Relaxed structures from a DFT study of interstitial O near the interface of Al2O3 on Ge(001)

They can include metastable forms and reference structures, such as a clean host or a free molecule. Learned potentials proposed many of the starting structures, and made any amorphous part.

A periodic cell (Al52Ge96H4O91), relaxed in r2SCAN:
243
Lattice="11.3521 0 0 0 11.3521 0 0.9681 0.4424 29.8057" pbc="T T T"
O 8.531 8.769 0.097
Ge 5.001 10.594 0.452
Ge 2.026 1.983 0.624
Ge 4.365 4.273 0.606
Ge 7.466 1.436 0.715
Ge 10.594 4.876 0.77
Ge 1.078 6.538 0.842
Ge 7.464 7.466 0.847
Ge 9.884 9.734 0.892
Ge 3.344 0.335 1.941
Ge 5.954 2.938 1.961
Ge 0.26 3.033 1.99
Ge 3.064 5.78 2.045
Ge 5.822 8.813 1.995
Ge 8.84 5.866 2.121
Ge 0.238 8.483 2.086
Ge 8.766 0.081 2.217
Ge 1.746 10.134 3.25
Ge 10.252 1.569 3.444
Ge 7.327 4.422 3.393
Ge 4.461 7.293 3.386
Ge 4.635 1.597 3.549
Ge 1.737 4.321 3.512
Ge 10.182 7.245 3.639
Ge 7.327 10.012 3.561
Ge 0.35 0.146 4.807
Ge 8.777 2.995 4.824
Ge 5.928 5.871 4.808
Ge 3.073 8.713 4.806
Ge 5.981 0.133 4.946
Ge 3.153 2.957 4.937
Ge 0.299 5.764 4.905
Ge 8.764 8.657 4.992
Ge 1.724 1.531 6.314
Ge 7.404 1.576 6.308
Ge 4.552 4.441 6.28
Ge 10.203 4.375 6.285
Ge 7.339 7.212 6.328
Ge 1.69 7.258 6.266
Ge 4.512 10.069 6.281
Ge 10.243 10.115 6.276
Ge 3.133 0.118 7.723
Ge 8.833 0.166 7.713
Ge 0.271 2.963 7.693
Ge 5.963 3.003 7.695
Ge 3.121 5.845 7.685
Ge 8.795 5.795 7.702
Ge 0.265 8.657 7.692
Ge 5.928 8.662 7.704
Ge 4.552 1.56 9.122
Ge 10.233 1.57 9.142
Ge 1.696 4.404 9.1
Ge 7.399 4.383 9.118
Ge 4.527 7.247 9.114
Ge 10.199 7.229 9.127
Ge 1.694 10.06 9.1
Ge 7.377 10.082 9.106
Ge 3.08 2.945 10.523
Ge 8.797 2.967 10.547
Ge 5.978 5.829 10.475
Ge 11.641 5.818 10.547
Ge 3.09 8.646 10.508
Ge 8.774 8.652 10.54
Ge 11.666 11.495 10.51
Ge 6 0.169 10.551
Ge 4.552 4.398 11.825
Ge 4.502 10.083 11.875
Ge 10.221 10.116 11.888
Ge 1.678 1.524 12.01
Ge 7.43 1.564 12.022
Ge 10.244 4.349 11.953
Ge 7.339 7.216 11.959
Ge 1.691 7.273 11.977
Ge 5.926 3.044 13.307
Ge 3.166 5.779 13.255
Ge 8.818 5.781 13.32
Ge 5.859 8.671 13.303
Ge 11.616 8.767 13.351
Ge 3.134 11.435 13.393
Ge 8.943 11.511 13.417
Ge 11.545 2.866 13.458
Ge 1.796 4.311 14.636
Ge 7.347 10.088 14.601
Ge 4.649 1.491 14.721
Ge 10.187 7.302 14.676
Ge 7.446 4.322 14.768
Ge 4.467 7.207 14.751
Ge 1.635 10.153 14.913
Ge 10.123 1.619 15.145
Ge 11.755 5.875 15.823
Ge 6.449 0.495 15.973
Ge 6.256 6.055 15.976
Ge 8.556 8.57 16.015
Ge 3.105 2.788 16.09
Ge 2.767 8.356 16.143
Ge 7.943 2.469 16.351
Ge 0.564 0.433 16.559
O 7.465 7.232 16.666
O 1.484 7.056 16.817
H 11.03 5.189 16.995
O 1.766 1.903 17.078
O 6.372 3.137 17.365
O 9.109 9.489 17.367
H 5.942 11.524 17.366
O 3.57 9.118 17.462
O 3.579 3.545 17.634
O 5.773 5.843 17.708
O 8.705 2.323 18.039
O 11.707 10.995 18.08
O 6.474 9.145 18.179
Al 5.245 4.217 18.376
Al 6.602 7.338 18.527
Al 1.837 3.138 18.554
Al 0.987 6.749 18.577
Al 4.78 9.16 18.67
O 1.681 5.079 18.797
Al 7.043 2.402 18.954
O 11.408 3.046 18.971
Al 8.354 9.355 18.969
O 5.772 1.264 19.198
O 1.27 8.314 19.187
O 10.748 6.197 19.325
O 8.139 7.563 19.378
Al 11.695 9.767 19.37
Al 9.864 2.204 19.516
O 5.063 7.667 19.564
O 6.609 3.938 19.728
O 4.365 4.772 19.808
O 10.061 9.151 19.825
O 4.452 10.376 19.909
Al 11.195 4.566 20.023
O 7.708 10.635 20.024
O 2.489 3.002 20.207
Al 6.023 11.27 20.181
O 8.103 1.867 20.317
Al 2.707 4.916 20.315
Al 9.783 7.424 20.317
O 10.256 0.68 20.543
O 9.758 3.726 20.665
O 1.351 10.679 20.686
Al 5.613 4.423 21.117
O 2.956 6.565 21.065
Al 3.089 10.455 21.067
O 1.058 4.956 21.274
Al 4.525 7.486 21.251
Al 8.529 11.646 21.327
Al 11.612 0.423 21.638
Al 8.384 3.108 21.569
O 5.654 6.116 21.693
O 11.174 7.38 21.712
O 8.774 6.971 21.81
Al 2.713 2.384 21.853
Al 1.4 6.605 21.914
O 3.441 0.644 21.98
O 4.545 3.308 22.043
O 3.515 8.98 22
O 6.276 11.514 21.951
O 6.242 8.505 22.109
O 0.962 1.88 22.304
O 7.251 4.188 22.338
Al 7.072 6.973 22.28
O 8.789 1.657 22.542
O 8.493 10.328 22.678
Al 4.91 0.586 22.992
Al 10.041 7.108 23.043
Al 6.762 9.849 23.118
O 11.263 10.874 23.148
O 2.563 3.24 23.493
O 1.757 6.694 23.573
Al 4.285 3.468 23.791
Al 3.859 9.057 23.76
O 5.113 10.385 23.844
Al 0.888 2.672 24.03
O 7.393 6.432 23.953
Al 9.756 10.233 23.969
Al 7.118 4.587 24.084
O 4.847 1.817 24.242
Al 8.882 1.801 24.242
O 10.408 5.791 24.195
O 10.006 8.449 24.18
O 10.303 2.856 24.388
O 4.458 7.602 24.408
O 5.308 4.766 24.517
Al 1.043 10.889 24.549
O 7.4 2.731 24.59
O 2.587 9.999 24.64
Al 12.152 5.937 24.711
O 7.132 9.09 24.849
O 1.303 1.212 25.034
O 9.035 11.559 24.998
O 12.153 4.241 25.171
Al 10.038 4.382 25.35
Al 7.646 7.436 25.394
Al 4.889 6.332 25.464
O 8.232 4.712 25.625
O 11.232 10.05 25.595
Al 5.177 1.345 25.925
Al 10.729 8.245 25.952
O 12.027 6.967 26.14
O 6.593 11.695 26.158
Al 7.462 3.255 26.294
Al 6.428 9.935 26.294
O 3.712 0.577 26.42
O 9.054 7.635 26.421
Al 3.226 10.121 26.375
O 6.352 6.833 26.506
O 5.713 2.967 26.557
O 2.692 3.108 26.591
Al 2.11 1.44 26.723
O 3.739 5.856 26.715
Al 8.41 11.649 26.744
O 4.866 9.606 26.943
O 8.487 2.108 27.015
Al 0.919 3.815 26.965
O 10.441 3.999 27.039
O 2.74 8.493 26.99
O 1.712 10.981 27.244
Al 2.155 6.793 27.292
O 7.922 9.951 27.338
O 11.943 2.136 27.509
Al 11.289 10.556 27.457
Al 3.486 4.278 27.642
O 9.998 11.718 27.576
O 10.73 8.892 27.672
Al 10.157 2.245 27.808
O 5.067 3.318 27.834
O 1.767 5.059 27.884
Al 9 8.664 27.966
Al 6.402 6.836 28.337
Al 3.849 8.611 28.466
O 8.016 7.482 28.916
H 5.525 10.556 28.902
O 2.63 1.404 29.049
O 2.559 7.301 29.001
Al 2.143 11.088 29.022
O 6.343 5.285 29.12
O 5.254 7.84 29.068
H 10.988 5.037 29.202
O 11.776 10.81 29.319
O 9.632 2.573 29.473
O 3.28 9.935 29.467
O 3.779 3.927 29.632
O 7.317 0.749 29.695

A periodic cell (Al52Ge96H4O91), relaxed in r2SCAN:
243
Lattice="11.3521 0 0 0 11.3521 0 0.9681 0.4424 29.8057" pbc="T T T"
O 8.491 8.789 0.091
O 4.141 2.334 0.176
Ge 4.689 3.977 0.553
Ge 10.415 5.002 0.84
Ge 1.087 6.456 0.758
Ge 7.443 1.444 0.851
Ge 7.223 7.681 0.856
Ge 9.926 9.666 0.884
Ge 3.119 5.524 1.804
Ge 11.389 3.084 2.021
Ge 3.861 10.866 1.979
Ge 0.292 8.381 2.073
Ge 6.145 2.968 2.21
Ge 8.668 6.011 2.16
Ge 5.571 8.924 2.233
Ge 8.739 11.305 2.217
Ge 1.843 9.952 3.249
Ge 10.223 1.452 3.44
Ge 1.77 4.197 3.391
Ge 4.45 7.037 3.362
Ge 4.69 1.383 3.463
Ge 7.482 4.4 3.578
Ge 10.21 7.198 3.647
Ge 7.346 9.923 3.65
Ge 3.166 2.78 4.82
Ge 3.096 8.494 4.823
Ge 0.419 11.408 4.753
Ge 8.882 2.894 4.925
Ge 0.35 5.651 4.85
Ge 5.947 5.76 4.877
Ge 6.039 0.087 5.015
Ge 8.809 8.575 5.042
Ge 4.545 4.276 6.242
Ge 1.762 1.433 6.292
Ge 10.305 4.289 6.319
Ge 1.698 7.119 6.291
Ge 4.552 9.937 6.253
Ge 10.303 10.046 6.273
Ge 7.454 1.506 6.376
Ge 7.365 7.129 6.361
Ge 0.348 2.87 7.719
Ge 5.972 2.913 7.712
Ge 3.147 5.705 7.681
Ge 8.837 5.695 7.701
Ge 0.293 8.561 7.693
Ge 5.963 8.582 7.727
Ge 3.169 11.354 7.69
Ge 8.895 11.433 7.74
Ge 4.58 1.449 9.114
Ge 1.75 4.301 9.14
Ge 7.416 4.303 9.117
Ge 4.554 7.142 9.102
Ge 10.226 7.136 9.125
Ge 1.728 9.969 9.089
Ge 7.421 9.996 9.12
Ge 10.284 1.491 9.16
Ge 3.143 2.844 10.54
Ge 8.812 2.883 10.538
Ge 11.669 5.733 10.548
Ge 6.013 5.758 10.488
Ge 8.8 8.545 10.542
Ge 3.121 8.557 10.497
Ge 0.364 11.407 10.516
Ge 6.033 11.437 10.554
Ge 4.605 4.311 11.841
Ge 10.227 4.295 11.936
Ge 4.527 10.007 11.868
Ge 10.258 10.008 11.863
Ge 1.733 1.438 12.013
Ge 7.448 1.493 12.029
Ge 7.365 7.143 11.989
Ge 1.717 7.197 11.969
Ge 3.198 5.707 13.236
Ge 5.883 8.621 13.309
Ge 11.571 2.818 13.38
Ge 5.972 2.98 13.351
Ge 8.815 5.688 13.365
Ge 11.637 8.682 13.35
Ge 3.195 11.369 13.414
Ge 8.936 11.368 13.369
Ge 1.769 4.266 14.584
Ge 4.514 7.124 14.729
Ge 10.199 7.235 14.685
Ge 7.34 10.038 14.656
Ge 4.693 1.44 14.774
Ge 7.486 4.21 14.863
Ge 1.695 10.049 14.894
Ge 10.286 1.395 14.988
Ge 11.769 5.822 15.841
Ge 6.554 0.532 16.021
Ge 3.016 2.715 16.015
Ge 6.302 5.999 15.983
Ge 8.575 8.507 16.036
Ge 2.808 8.267 16.136
Ge 8.344 2.295 16.174
Ge 0.635 0.318 16.537
O 7.507 7.155 16.701
O 1.496 7.01 16.825
H 11.065 5.113 17.011
O 1.725 1.836 17.053
O 3.551 9.106 17.442
O 9.117 9.446 17.379
H 6.123 0.267 17.455
O 6.174 3.325 17.475
O 3.369 3.626 17.518
O 5.623 5.943 17.664
O 8.717 2.458 17.924
O 6.448 9.127 18.121
O 11.647 10.98 18.076
Al 4.943 4.316 18.158
Al 1.781 3.161 18.532
Al 6.563 7.346 18.525
Al 0.983 6.75 18.6
Al 4.765 9.177 18.648
O 1.698 5.107 18.823
Al 6.977 2.52 18.859
O 11.386 3.07 18.957
Al 8.332 9.343 18.971
O 5.735 1.339 19.177
O 1.256 8.326 19.178
O 10.741 6.204 19.349
O 8.103 7.559 19.387
Al 11.667 9.763 19.377
Al 9.833 2.226 19.495
O 5.039 7.705 19.574
O 4.433 4.736 19.758
O 10.038 9.148 19.845
O 4.429 10.42 19.858
O 7.653 10.619 19.997
O 8.143 1.796 20.106
O 6.892 3.866 20.072
Al 11.151 4.564 20.054
Al 5.996 11.329 20.136
O 2.497 3.001 20.16
Al 2.742 4.895 20.315
Al 9.754 7.423 20.331
O 10.254 0.698 20.546
O 9.7 3.733 20.63
O 1.344 10.702 20.663
Al 3.085 10.504 21.033
Al 5.628 4.473 21.136
O 2.955 6.548 21.061
Al 8.492 0.36 21.245
Al 8.123 3.231 21.328
O 1.057 4.911 21.281
Al 4.502 7.528 21.256
Al 11.616 0.454 21.606
O 5.62 6.164 21.684
O 11.173 7.363 21.747
Al 2.696 2.431 21.838
O 8.746 7.034 21.836
Al 1.393 6.554 21.93
O 6.218 11.541 21.902
O 3.42 0.692 21.965
O 4.433 3.444 22.003
O 3.491 9.025 21.974
O 6.216 8.528 22.135
O 0.949 1.92 22.268
Al 7.041 6.985 22.316
O 8.528 1.772 22.411
O 7.212 4.279 22.46
O 8.455 10.415 22.635
Al 4.897 0.645 22.974
Al 10.006 7.184 23.066
Al 6.737 9.905 23.094
O 11.257 10.93 23.128
O 2.529 3.248 23.518
O 1.789 6.586 23.578
Al 3.851 9.141 23.724
Al 4.252 3.563 23.759
O 5.101 10.449 23.826
Al 0.803 2.763 23.945
Al 9.705 10.343 23.9
O 7.356 6.493 23.999
Al 8.788 1.898 24.093
O 4.884 1.934 24.164
O 10.245 2.92 24.212
Al 7.086 4.626 24.178
O 10.339 5.869 24.225
O 9.977 8.575 24.167
O 4.418 7.698 24.409
O 5.249 4.841 24.531
Al 1.027 10.953 24.52
O 2.6 10.121 24.621
O 7.391 2.78 24.697
Al 12.085 5.996 24.73
O 7.137 9.173 24.855
O 9.082 11.698 24.937
O 1.227 1.314 25.033
O 12.056 4.271 25.136
Al 9.945 4.372 25.263
Al 4.866 6.412 25.437
Al 7.61 7.512 25.416
O 11.288 10.16 25.63
O 8.195 4.756 25.701
Al 5.355 1.565 25.866
Al 10.658 8.412 25.928
O 11.984 7.221 25.996
O 6.673 0.428 26.064
O 3.868 0.659 26.237
Al 6.5 10.055 26.308
Al 3.358 10.226 26.334
Al 2.332 1.458 26.432
Al 7.342 3.312 26.45
O 9.017 7.74 26.443
O 6.311 6.885 26.495
Al 8.484 0.453 26.704
O 5.652 3.031 26.746
O 2.555 3.162 26.656
O 3.668 6.022 26.672
O 10.382 3.795 26.91
Al 12.146 3.881 26.947
O 2.735 8.688 26.968
O 4.948 9.678 26.985
O 8.379 2.175 27.234
Al 2.026 7.051 27.179
O 8.013 10.119 27.338
O 1.799 11.265 27.288
O 10.176 0.614 27.479
O 1.489 5.349 27.529
Al 11.356 10.671 27.454
Al 3.161 4.582 27.559
O 10.698 9.03 27.661
Al 10.053 2.367 28.007
Al 8.98 8.755 28.002
O 12.029 2.629 28.314
Al 6.355 6.771 28.314
H 5.059 0.583 28.351
Al 3.871 8.651 28.448
O 6.347 5.117 28.895
O 2.419 7.411 28.917
O 7.891 7.596 28.919
O 5.14 7.683 29.061
Al 2.191 11.129 29.104
O 3.058 4.115 29.231
H 10.939 5.064 29.244
O 11.811 10.788 29.305
O 3.376 9.984 29.437
O 7.263 0.891 29.714
Ge 5.475 1.085 29.709
O 2.72 1.305 29.659
O 9.611 2.669 29.666
Ge 1.909 2.843 29.684

A periodic cell (Al52Ge96H4O91, charge -1, net moment 1 μB), relaxed in r2SCAN:
243
Lattice="11.3521 0 0 0 11.3521 0 0.9681 0.4424 29.8057" pbc="T T T"
O 8.46 8.724 0.076
Ge 2.019 2.358 0.261
O 3.832 2.09 0.527
Ge 4.508 4.056 0.502
Ge 7.509 1.488 0.7
Ge 10.611 4.816 0.797
Ge 1.125 6.454 0.772
Ge 7.287 7.513 0.836
Ge 9.88 9.621 0.872
Ge 3.154 5.63 1.917
Ge 0.363 2.994 2.039
Ge 6.131 2.965 2.055
Ge 8.828 5.854 2.118
Ge 0.274 8.359 2.054
Ge 3.966 10.728 2.11
Ge 8.746 11.324 2.148
Ge 5.691 8.833 2.258
Ge 1.856 9.883 3.258
Ge 4.791 1.361 3.445
Ge 10.333 1.39 3.375
Ge 1.878 4.241 3.507
Ge 7.495 4.337 3.498
Ge 4.535 7.045 3.456
Ge 10.258 7.134 3.639
Ge 7.419 9.925 3.646
Ge 3.271 2.753 4.846
Ge 8.954 2.872 4.833
Ge 0.465 11.364 4.765
Ge 0.404 5.658 4.906
Ge 6.032 5.711 4.883
Ge 3.144 8.491 4.861
Ge 8.873 8.546 5.02
Ge 6.109 11.423 5.025
Ge 1.805 1.418 6.283
Ge 4.633 4.249 6.272
Ge 10.321 4.274 6.303
Ge 1.759 7.115 6.337
Ge 4.593 9.949 6.27
Ge 10.354 10.009 6.287
Ge 7.547 1.496 6.352
Ge 7.415 7.123 6.357
Ge 0.384 2.869 7.696
Ge 6.068 2.896 7.725
Ge 3.214 5.686 7.697
Ge 8.887 5.704 7.704
Ge 0.35 8.557 7.729
Ge 6.008 8.58 7.723
Ge 3.213 11.367 7.704
Ge 8.952 11.42 7.741
Ge 4.627 1.459 9.125
Ge 1.78 4.297 9.133
Ge 7.48 4.311 9.133
Ge 4.601 7.146 9.113
Ge 10.267 7.141 9.149
Ge 1.776 9.983 9.114
Ge 7.456 10.003 9.12
Ge 10.332 1.495 9.159
Ge 3.172 2.857 10.539
Ge 6.061 5.762 10.491
Ge 3.167 8.563 10.513
Ge 0.406 11.427 10.53
Ge 8.878 2.899 10.556
Ge 0.371 5.743 10.555
Ge 8.846 8.581 10.552
Ge 6.078 11.449 10.562
Ge 4.622 4.336 11.837
Ge 4.567 10.022 11.882
Ge 10.283 10.06 11.892
Ge 1.755 1.465 12.035
Ge 7.489 1.512 12.035
Ge 10.312 4.295 11.966
Ge 1.748 7.213 11.988
Ge 7.404 7.165 11.978
Ge 5.989 3 13.326
Ge 3.239 5.738 13.254
Ge 8.888 5.742 13.332
Ge 5.925 8.632 13.316
Ge 11.679 8.73 13.353
Ge 3.202 11.381 13.415
Ge 9.018 11.477 13.416
Ge 11.611 2.822 13.468
Ge 1.853 4.288 14.633
Ge 7.405 10.075 14.598
Ge 10.236 7.283 14.688
Ge 4.691 1.463 14.753
Ge 7.484 4.32 14.78
Ge 4.505 7.188 14.757
Ge 1.657 10.14 14.922
Ge 10.161 1.599 15.149
Ge 11.807 5.855 15.819
Ge 6.513 0.486 15.98
Ge 6.296 6.063 15.983
Ge 8.6 8.567 16.026
Ge 3.145 2.789 16.11
Ge 2.792 8.353 16.137
Ge 7.974 2.481 16.352
Ge 0.601 0.451 16.563
O 7.495 7.244 16.683
O 1.507 7.059 16.821
H 11.082 5.157 16.985
O 1.79 1.935 17.106
O 6.37 3.175 17.358
O 9.11 9.509 17.381
H 6.04 11.49 17.377
O 3.568 9.134 17.462
O 3.585 3.59 17.64
O 5.775 5.877 17.71
O 8.7 2.354 18.05
O 11.696 11.026 18.085
O 6.463 9.171 18.173
Al 5.234 4.255 18.376
Al 6.586 7.369 18.528
Al 1.824 3.181 18.551
Al 0.97 6.783 18.57
Al 4.772 9.2 18.672
O 1.663 5.115 18.797
Al 7.023 2.45 18.946
O 11.39 3.086 18.973
Al 8.321 9.399 18.97
O 5.736 1.33 19.199
O 1.235 8.349 19.184
O 10.725 6.237 19.317
O 8.118 7.604 19.381
Al 11.665 9.804 19.37
Al 9.842 2.249 19.52
O 5.045 7.709 19.569
O 6.589 3.987 19.724
O 4.345 4.82 19.806
O 10.03 9.2 19.838
O 4.426 10.431 19.897
Al 11.171 4.606 20.017
O 7.665 10.69 20.017
O 2.47 3.049 20.203
Al 5.984 11.34 20.186
O 8.07 1.92 20.321
Al 2.688 4.961 20.314
Al 9.755 7.467 20.31
O 10.217 0.725 20.537
O 9.733 3.771 20.666
O 1.32 10.731 20.681
Al 5.59 4.469 21.117
O 2.922 6.616 21.06
Al 3.061 10.523 21.053
Al 8.487 0.352 21.325
O 1.03 4.998 21.267
Al 4.49 7.542 21.255
Al 11.576 0.475 21.626
Al 8.354 3.159 21.575
O 5.612 6.165 21.691
O 11.13 7.419 21.711
Al 2.679 2.433 21.847
O 8.729 7.024 21.799
Al 1.362 6.648 21.903
O 3.409 0.703 21.98
O 4.516 3.351 22.041
O 3.465 9.044 21.977
O 6.229 11.58 21.956
O 6.201 8.562 22.089
O 0.916 1.939 22.284
O 7.214 4.248 22.326
Al 7.028 7.027 22.265
O 8.748 1.706 22.549
O 8.44 10.383 22.66
Al 4.873 0.665 23.019
Al 9.98 7.173 23.034
Al 6.707 9.908 23.106
O 11.217 10.939 23.136
O 2.515 3.297 23.47
O 1.705 6.723 23.561
Al 3.797 9.148 23.733
Al 4.233 3.517 23.787
O 5.063 10.445 23.832
O 7.33 6.486 23.935
Al 9.699 10.313 23.945
Al 0.822 2.753 23.994
Al 7.048 4.627 24.083
O 10.313 5.852 24.192
O 9.93 8.527 24.156
O 4.785 1.888 24.273
Al 8.799 1.874 24.258
O 4.41 7.681 24.327
O 10.223 2.938 24.368
O 5.236 4.827 24.5
Al 0.987 10.975 24.545
O 7.32 2.803 24.565
O 2.54 10.102 24.621
Al 12.062 6 24.689
O 7.07 9.152 24.838
O 1.242 1.305 25.022
O 8.978 11.616 24.984
O 12.11 4.299 25.113
Al 9.875 4.448 25.328
Al 4.832 6.414 25.38
Al 7.568 7.492 25.373
O 8.101 4.765 25.639
O 11.17 10.134 25.581
Al 10.62 8.348 25.913
Al 5.154 1.525 26.005
O 11.931 7.127 26.041
O 6.538 0.412 26.141
Al 7.273 3.29 26.327
Al 6.377 10.014 26.281
O 3.667 0.68 26.411
O 8.969 7.692 26.405
Al 3.194 10.248 26.358
O 6.265 6.879 26.455
O 2.659 3.214 26.608
O 3.616 6.047 26.596
Al 2.06 1.536 26.702
Al 8.353 11.72 26.73
O 5.638 3 26.798
O 8.463 2.182 26.92
Al 12.136 3.907 26.888
O 10.344 4.076 26.993
O 2.658 8.645 26.96
O 4.822 9.67 26.951
Al 2.002 7.002 27.206
O 1.646 11.091 27.23
O 7.863 10.016 27.339
Al 11.231 10.615 27.446
O 11.897 2.246 27.492
Al 3.223 4.583 27.491
O 9.951 0.436 27.574
O 10.639 8.961 27.643
O 1.547 5.275 27.67
Al 10.094 2.313 27.762
Al 8.912 8.697 27.967
Al 6.319 6.766 28.276
H 4.991 0.54 28.394
Al 3.839 8.676 28.406
O 6.273 5.111 28.877
O 2.453 7.4 28.933
O 7.891 7.495 28.891
O 5.144 7.738 29.012
Al 2.104 11.127 29.008
O 2.611 1.437 29.055
O 3.565 4.268 29.19
H 11.047 4.864 29.242
O 11.753 10.778 29.314
O 3.322 10.031 29.397
O 7.223 1.051 29.545
O 9.664 2.623 29.45
Ge 5.477 0.852 29.784
